Computed values

DFT (PBEsol) run on In7P2As3Sb2 (Cm, no. 8), silicon substituting for indium (site 1 of 7), 1 in 21 finished: calculated E_gap (HOMO-LUMO) = 0.000 eV
r2SCAN+rVV10 run on hexagonal diamond Si (P6_3/mmc, no. 194), substitutional copper impurity, 1 in 72 finished: calculated E_gap (HOMO-LUMO) = 0.000 eV
r2SCAN+rVV10 run on Mo3VS6Se2 (P-6m2, no. 187) finished: calculated E_gap (HOMO-LUMO) = 0.160 eV
WC run on Ga3N2As (P6_3mc, no. 186), neutral gallium vacancy (next to 4 N), 48-atom cell finished: calculated E_gap (HOMO-LUMO) = 0.000 eV
hybrid DFT (HSE06) run on Hg7SeTe6 (Cm), Sb substituting for Te (site 2 of 6), 1 in 18 finished: calculated E_gap (HOMO-LUMO) = 0.000 eV
r2SCANh run on RbUO3 (Pm-3m, no. 221), thallium substituting for rubidium, 1 in 7 finished: calculated E_gap (HOMO-LUMO) = 2.586 eV, total spin moment m_s of the cell = 7 μB, largest on-site spin moment = 0.891 μB
hybrid DFT (HSE06) run on Ga5AlN5As (P3m1, no. 156), neutral arsenic vacancy, 48-atom cell (remark: doubtful: the moment doesn't fit the electron count, so bands are partly filled on this k-mesh) finished: calculated E_gap (HOMO-LUMO) = 0.000 eV, total spin moment m_s of the cell = 1.5 μB, largest on-site spin moment = 0.234 μB
DFT (PBEsol) run on beta′-MoO3 (P2_1/c, no. 14), silver substituting for molybdenum (site 1 of 2), 1 in 8 finished: calculated E_gap (HOMO-LUMO) = 0.026 eV